Within DFT (PBEsol), Ba3ZrSn2O9 (space group P-3m1) is found to have an energy of mixing from BaSnO3 and BaZrO3 in the Pm-3m structure of -21.92 meV/atom.